r²SCAN+D3(BJ)-ATM gives TaRhP (Pnma) a computed band gap of 0.0 eV. Experiment gives it a band gap of 0 eV (C37 (Co2Si type), a metal, no gap).
HSE06 gives the (11-20) surface plane of NaAg<sub>2</sub>TlSe<sub>2</sub> (P-3m1) (8.9 Å thick) a computed band gap of 1.5 eV.